Computed values

r2SCAN+rVV10 predicts that Ni at the Co position (Ni_Co) in Co2Ta (Fd-3m, cubic) (1 in 16) has a density of states within about 0.4 eV of the Fermi level of 1.095 states/eV per atom, a spin polarisation near the Fermi level of -3.83 % and a largest spin moment on one atom of 1.402 μB. DFT (PBE) gives Zn5MnO6 (P3m1, trigonal) a density of states within about 0.4 eV of the Fermi level of 0.058 states/eV per atom, a spin polarisation near the Fermi level of 66.58 % and a largest spin moment on one atom of 3.849 μB. PBE+D3(BJ) gives a neutral vanadium vacancy (Vac_V) in vanadium diselenide (P-3m1, trigonal) (24-atom cell) a density of states within about 0.4 eV of the Fermi level of 0.653 states/eV per atom, a spin polarisation near the Fermi level of 3.64 %, a net spin moment of the cell of 2.113 μB and a largest spin moment on one atom of 0.531 μB. DFT-LDA gives Ni2PdPtSi3Ge (Pm, monoclinic) a density of states within about 0.4 eV of the Fermi level of 0.274 states/eV per atom.